Q: What does SCAN give for AuPt in P4/mmm, tetragonal (remark: doubtful: it includes the strain energy of another functional's geometry)?
A: The energy of mixing from Pt and Au in the Fm-3m structure is 102.8 meV/atom.